First-principles data

With HSE06-D3(BJ)//r2SCAN+rVV10, we obtain for the reaction Mo(cht)(CO)3 → Mo(cht)(CO)2* + CO (Mo(cht)(CO)3 = tricarbonyl(cycloheptatriene)molybdenum) on OH-terminated amorphous Ta2O5 (4.7 OH nm⁻²) (1.27 nm² surface unit cell) (remark: r2SCAN+rVV10 missed its lab check on barriers; one patch of a glass that a learned potential made; other bonds change too; the slab has a lower form) an activation barrier (from the adsorbed state) of 1.80 eV and a transition-state energy (relative to the separated reactants) of 0.18 eV. Calculations on the etch step *SnF + *O + HF(g) + H2O(g) → *SnF-F + *O-H + H2O(g) (HF splitting its H-F bond over SnF and O, with H2O as the proton's relay) on fluorinated rutile SnO2(110), with 4.7 terminal F and 4.7 bridging F per nm² (1.29 nm² cell) with r2SCAN+rVV10 (remark: not checked against measurements; a barrierless path may exist; a higher saddle may lie on the way; sensitive to the slab's thickness; the products lie above the transition state; the saddle covers only a later part of the step) yield an activation barrier (from the start of the path) of 0.17 eV and a transition-state energy (relative to the separated reactants) of -1.15 eV. With r2SCAN+rVV10, we obtain for the etch step (*Ge)GeCl3 + Cl(g) → *Ge• + GeCl4(g) (Cl• breaking the last Ge-Ge back bond; once the site has reacted with 2 Cl2) on Ge(100)-(2×1):Cl with one Cl on each dimer atom (surface unit cell of 1.28 nm²) (remark: this method missed its lab check on barriers; includes the strain of a crowded layer; semilocal DFT tends to lower or remove radicals' barriers) an activation barrier (from the adsorbed state) of 0.31 eV, a reverse barrier (from the adsorbed products) of 3.50 eV and an overall barrier (largest rise from any state to a later one, desorption included) of 0.34 eV. With r2SCAN+rVV10, we obtain for the reaction OMe* + aniline → NHPh* + MeOH on OCH3-functionalized α-cristobalite SiO2(101) (4.9 groups nm⁻²) (1.63 nm² surface unit cell) (remark: this method missed its lab check on barriers) an activation barrier (from the adsorbed state) of 1.95 eV and a transition-state energy (relative to the separated reactants) of 1.31 eV. Calculations on the reaction Si3H8(g) + H* → SiH3* + Si2H6(g) (exchange with a surface group; the molecule's Si atom gives one of its own H atoms to the leaving group, and takes the surface's) at a surface Si atom on H-passivated Si(001)-(2×1) with one P atom immediately below the reaction site (surface cell area 2.36 nm²) with rev-vdW-DF2//r2SCAN+rVV10 (remark: not checked against measurements; its electronic state is in doubt; other bonds change too) yield an activation barrier (from the adsorbed state) of 1.55 eV, a transition-state energy (relative to the separated reactants) of 1.10 eV, a reverse barrier (from the adsorbed products) of 1.66 eV and an overall barrier (largest rise from any state to a later one, desorption included) of 1.55 eV. Calculations on the reaction Si2H5* + H* → SiH2* + SiH4(g) (elimination from an adsorbed fragment; the group's SiH3 leaves with the other site's H, and its Si atom bonds to that site) at two bonded surface atoms (Ge-Si2H5 and Ge-H) on Si(110) with all other surface sites terminated by H (1.25 nm² surface cell) with HSE06-D3(BJ)//r2SCAN+rVV10 with a CCSD(T) cluster correction (remark: not checked against measurements; a lower path may exist) yield an activation barrier of 2.80 eV and a reverse barrier (from the adsorbed products) of 1.40 eV. With r2SCAN+rVV10, we obtain for the reaction InCp → In* + C5H5* (InCp = (cyclopentadienyl)indium) on OH-terminated amorphous Al2O3 (7.2 OH nm⁻²) (1.11 nm² surface unit cell) (remark: this method missed its lab check on barriers; a higher saddle may lie on the way; one patch of a glass that a learned potential made; other bonds change too; the adsorbed molecule has a nearly broken bond; the slab has a lower form) an activation barrier (from the adsorbed state) of 0.89 eV. Calculations on the reaction H2 → H* + H* (on the surface's metal atoms) on bare tetragonal W2N(001), of the β-Mo2N type (1.46 nm² surface unit cell) with rev-vdW-DF2//r2SCAN+rVV10 (remark: r2SCAN+rVV10 missed its lab check on barriers; its electronic state is in doubt; the adsorbed molecule has a nearly broken bond; the slab has a lower form) yield an activation barrier (from the adsorbed state) of 0.07 eV. Calculations on the reaction HfCpCl3 → Hf(C5H5)Cl2* + Cl* (HfCpCl3 = trichloro(cyclopentadienyl)hafnium) on native oxide of tungsten, modeled as amorphous WO3 with 4.1 OH per nm² (1.46 nm² surface unit cell) with r2SCAN+rVV10 (remark: this method missed its lab check on barriers; one patch of a glass that a learned potential made) yield an activation barrier (from the adsorbed state) of 1.23 eV and a transition-state energy (relative to the separated reactants) of 0.01 eV. With rev-vdW-DF2//r2SCAN+rVV10, we obtain for the reaction O-H* + AlCl3 → O-AlCl2* + HCl (first ligand exchange) on hydroxylated (0001) surface of wurtzite-type ZnO, bearing 5.6 bridging OH groups per square nanometre (surface cell area 1.08 nm²) (remark: r2SCAN+rVV10 missed its lab check on barriers; the polar slab has an unscreened field) an activation barrier (from an intermediate) of 2.11 eV, a transition-state energy (relative to the separated reactants) of -1.87 eV and a reverse barrier (from an intermediate) of 1.57 eV. With HSE06-D3(BJ)//r2SCAN+rVV10, we obtain for the reaction MoO2Br2 → MoO2Br2(HO)* (in which the surface's Si-O bond parts, with what it took from the surface in brackets) on β-Si3N4(0001) with 6.0 OH and 6.0 NH per nm² (1.50 nm² cell) (remark: r2SCAN+rVV10 missed its lab check on barriers; the slab has a lower form) an activation barrier (from the adsorbed state) of 1.63 eV and a transition-state energy (relative to the separated reactants) of 0.72 eV. With optB88-vdW//r2SCAN+rVV10, we obtain for the reaction TiBr4 → TiBr3* + Br* on clean Cu(111) surface (0.88 nm² surface unit cell) (remark: r2SCAN+rVV10 missed its lab check on barriers; a lower path may exist; a structure isn't fully relaxed) an activation barrier (from the adsorbed state) of 0.13 eV and a transition-state energy (relative to the separated reactants) of -1.21 eV. Calculations on the etch step (*Si)(*SiH)2Si(OH) + H2O(g) → (*SiH)2Si(OH)2 + *SiH (H2O breaking the Si-Si back bond) on Si(110) with a monolayer of H (one on each outermost Si atom) (1.25 nm² supercell) with r2SCAN+rVV10 (remark: this method missed its lab check on barriers) yield an activation barrier (from the adsorbed state) of 1.47 eV, a transition-state energy (relative to the separated reactants) of 1.07 eV and a reverse barrier of 1.61 eV. Calculations on the reaction N-H* + SiH2Cl2 → N-SiH2Cl* + HCl (first ligand exchange) on AlN(10-10), with one NH2 on each top Al and one H on each top N (0.93 nm² cell) with r2SCAN+rVV10 (remark: this method missed its lab check on barriers; a barrierless path may exist; a higher saddle may lie on the way; the saddle may be that of another motion) yield an activation barrier (from the adsorbed state) of 1.29 eV, a transition-state energy (relative to the separated reactants) of 0.27 eV, a reverse barrier (from an intermediate) of 1.52 eV and an overall barrier (largest rise from any state to a later one, desorption included) of 1.29 eV. Calculations on the reaction O-H* + SiMe3(NMe2) → O-SiMe3* + HNMe2 (first ligand exchange) on amorphous InGaZnO4 with 6.9 OH per nm² (1.16 nm² cell) with HSE06-D3(BJ)//r2SCAN+rVV10 (remark: r2SCAN+rVV10 missed its lab check on barriers; one patch of a glass that a learned potential made) yield an activation barrier (from the adsorbed state) of 0.70 eV, a transition-state energy (relative to the separated reactants) of -0.37 eV, a reverse barrier (from the adsorbed products) of 1.20 eV and an overall barrier (largest rise from any state to a later one, desorption included) of 0.70 eV. With RPBE//r2SCAN+rVV10, we obtain for the reaction C4H9S* → C4H9* + S* at a full inhibitor layer of butanethiol (bound by BuSH → C4H9S* + ½ H2; 5.9 per nm²) on clean Mo(110) surface (1.54 nm² surface unit cell) (remark: r2SCAN+rVV10 missed its lab check on layers' densities and losses; a structure isn't fully relaxed) an activation barrier of 1.02 eV. With optB88-vdW//r2SCAN+rVV10, we obtain for the reaction HfCp(OMe)3 → Hf(C5H5)(OMe)2* + OMe* (with one of the surface's OH pulled off it and onto the Hf; HfCp(OMe)3 = (cyclopentadienyl)trimethoxohafnium) on hydroxylated monoclinic ZrO2 (-111) surface with a bridging OH density of 4.5 nm⁻² (1.33 nm² surface unit cell) (remark: r2SCAN+rVV10 missed its lab check on barriers; includes a rearrangement of the surface) an activation barrier (from the adsorbed state) of 1.14 eV. Calculations on the reaction Hf(NEtMe)4 → HfC12H32N4(H)* (in which the surface's O-H bond parts, with what it took from the surface in brackets; Hf(NEtMe)4 = tetrakis(ethylmethylamido)hafnium) at a full inhibitor layer of (dimethylamino)trimethylsilane (bound by SiMe3(NMe2) + H* → SiC3H9* + C2H7N; 2.5 per nm²), less one molecule per cell, on OH-terminated amorphous HfO2 (6.7 OH nm⁻²) (1.19 nm² surface unit cell) with r2SCAN+rVV10 (remark: not checked against measurements; crowded by its periodic images; one patch of a glass that a learned potential made) yield an activation barrier (from the adsorbed state) of 0.74 eV. With rev-vdW-DF2//r2SCAN+rVV10, we obtain for the ligand transfer F* + SiCl2(CH3)2 → Cl* + SiFCl(CH3)2, which hands Cl to the added Zr atom (originally bonded to 6 F) on β-ZrF4(100) plus one ZrF4 formula unit (surface unit cell of 1.54 nm²) (remark: r2SCAN+rVV10 missed its lab check on barriers) an activation barrier (from the adsorbed state) of 0.64 eV, a transition-state energy (relative to the separated reactants) of 0.10 eV, a reverse barrier (from the adsorbed products) of 0.79 eV and an overall barrier (largest rise from any state to a later one, desorption included) of 0.73 eV. With RPBE//r2SCAN+rVV10, we obtain for the reaction O-GaMe2* → O-Ga(CH2)* + CH4 (hydrogen transfer between ligands; following O-H* + GaMe3 → O-GaMe2* + CH4; the grafted Ga is bonded to one O and one OH of the surface) on hydroxylated β-Ga2O3(010) surface (5.8 terminal OH nm⁻², 5.8 bridging OH nm⁻²) (surface cell area 1.37 nm²) (remark: not checked against measurements; a lower path may exist; other bonds change too) an activation barrier of 2.55 eV and a reverse barrier (from the adsorbed products) of 2.81 eV. With HSE06-D3(BJ)//r2SCAN+rVV10, we obtain for the reaction Cl* + H* → HCl(g) (recombinative desorption) at neighbouring atoms of two dimers in one row (Si-Cl and Si-H) on hydrogen-covered Si(001)-(2×1) surface, apart from the reaction site, with one antimony atom directly underneath that site (surface cell area 2.36 nm²) (remark: r2SCAN+rVV10 missed its lab check on barriers) an activation barrier of 1.88 eV and a reverse barrier (from the adsorbed products) of 0.06 eV. Calculations on the reaction GeH4(g) + Cl* → H* + GeH3Cl(g) (exchange with a surface group; the two bonds swap partners) at a surface Si atom on Cl-passivated Si(001)-(2×1) with one C atom immediately below the reaction site (surface cell area 2.36 nm²) with HSE06-D3(BJ)//r2SCAN+rVV10 (remark: not checked against measurements) yield an activation barrier (from the adsorbed state) of 1.51 eV, a transition-state energy (relative to the separated reactants) of 1.31 eV, a reverse barrier (from the adsorbed products) of 1.39 eV and an overall barrier (largest rise from any state to a later one, desorption included) of 1.51 eV. Calculations on the reaction Si-O + NH3 → Si-NH2 + H-O of one molecule with one Si-O bond in amorphous Si2N2O network (attack at the Si of one SiO1N3 unit, 1.64 Å bond taken as typical, leaving O shared by 2 Si with a bridging angle of 114°) with r2SCAN+rVV10 (remark: barely checked against measurements; a learned potential made the glass; other bonds change too; probably about 0.2 eV too low, to judge by coupled cluster on molecules; includes the molecule's move from another atom, where it may react more easily; the attacked bond doesn't fully break) yield an activation barrier (from the molecule's lowest state beside the bond) of 2.47 eV. Calculations on the reaction [C5H14NSi]* + CoCp2 → C5H5* + [C5H14NSi]Co(C5H5)* (CoCp2 = bis(cyclopentadienyl)cobalt) at a full inhibitor layer of (dimethylamino)trimethylsilane (bound by SiMe3(NMe2) → SiC5H14N* + ½ H2; 2.0 per nm²) on clean Co(0001) surface (1.47 nm² surface unit cell) with optB88-vdW//r2SCAN+rVV10 (remark: not checked against measurements; from a constrained structure, not a true saddle; its electronic state is in doubt) yield an activation barrier (from the adsorbed state) of 2.67 eV. Calculations on the reaction Ru(C6H6)(chd) → Ru(chd)* + C6H6* (Ru(C6H6)(chd) = (benzene)(1,3-cyclohexadiene)ruthenium) at a full inhibitor layer of bis(dimethylamino)dimethylsilane (bound by SiMe2(NMe2)2 → SiC4H12N* + C2H6N*; 1.1 per nm²) on clean (100) surface of TiN (1.78 nm² surface unit cell) with optB88-vdW//r2SCAN+rVV10 (remark: not checked against measurements; an unconfirmed saddle; its electronic state is in doubt) yield an activation barrier (from the adsorbed state) of 1.72 eV. With HSE06-D3(BJ)//r2SCAN+rVV10, we obtain for the reaction Si2H6(g) → SiH3* + SiH3* (dissociative adsorption; SiH3 goes to the In atom and SiH3 to the P atom) at two top atoms that surface each other across a trough (bare In and bare P) on clean InP(110) slab (1.47 nm² surface cell) (remark: r2SCAN+rVV10 missed its lab check on barriers) an activation barrier (from the adsorbed state) of 0.81 eV, a transition-state energy (relative to the separated reactants) of 0.01 eV, a reverse barrier of 0.86 eV and an overall barrier (largest rise from any state to a later one) of 0.81 eV. Calculations on the reaction NH2* + H* → NH3(g) (recombinative desorption) at an adatom and the nearest rest atom (N-H and In-NH2) on otherwise hydrogen-terminated InN(0001) 2×2 surface with nitrogen adatoms (surface cell area 1.30 nm²) with r2SCAN+rVV10 (remark: this method missed its lab check on barriers) yield an activation barrier of 1.92 eV and a reverse barrier (from the adsorbed products) of 0.29 eV. With rev-vdW-DF2//r2SCAN+rVV10, we obtain for the reaction PC4H11O3* + PC4H10O3* → P2C8H19O5* + H2O* at a full inhibitor layer of butylphosphonic acid (bound by BuPO3H2 → PC4H10O3* + ½ H2; 5.7 per nm²) on clean Ru(0001) surface (1.57 nm² surface unit cell) (remark: r2SCAN+rVV10 missed its lab check on layers' densities and losses; a lower path may exist; other bonds change too) an activation barrier of 1.55 eV. With r2SCAN+rVV10, we obtain for the reaction Hf(NMe2)4 → Hf(NMe2)3* + NMe2* (Hf(NMe2)4 = tetrakis(dimethylamido)hafnium) at a full inhibitor layer of methanesulfonic acid (bound by MeSO3H → CH3SO3* + ½ H2; 6.1 per nm²), less one molecule per cell, on clean W(110) surface (1.48 nm² surface unit cell) (remark: not checked against measurements; a lower path may exist; from a constrained structure, not a true saddle; its electronic state is in doubt; the inhibitors move aside, over an unknown barrier) an activation barrier (from the adsorbed state) of 3.47 eV.